DFT results

Calculations on Y3Ge4 in Cmcm with r²SCAN yield a shear modulus of elasticity of 54 GPa and an elastic modulus of 133 GPa.